Simulation summary

## HfSn2S6 in P-31m
DFT-r2SCAN results
electronic part of the relative permittivity at the r²SCAN level: 7.12

## SrY2Sc2Si2S in No. 123
DFT-r2SCAN results
remark: the magnetic order is undecided
largest site-resolved magnetic moment: 0.22 μB
magnetization: 0.07 T
abs(P(EF)): 51 %
energy advantage of parallel spin alignment over the best alternative arrangement: 2.9 meV per magnetic atom

## NaMg3Pt2Ga2 in No. 156
DFT-PBEsol results
shear modulus G: 33 GPa
E-modulus: 86 GPa

## Tl5GaS4 in No. 59, (001) face
r2SCAN+rVV10 results
electron affinity χ from a semilocal functional: 3.79 eV
ionisation energy I at the semilocal level: 4.90 eV

## V4P3S in No. 194, spin polarization neglected
DFT-r2SCAN results
theoretical density: 5.16 g/cc
cohesive energy Ec: 4.90 eV atom⁻¹
total density of states (TDOS) at EF: 0.528 per eV per atom

## lithium calcium silicate in No. 121
DFT-r2SCAN results
shear modulus G: 60 GPa
E-modulus: 151 GPa

## Na2ReO4 in No. 139
DFT-r2SCAN results
shear modulus G: 52 GPa
E-modulus: 134 GPa

## BaO in P-6m2
DFT-HSE06 results
calculated bandgap: 3.48 eV
observed: BaO (Fm-3m): band gap = 3.8 eV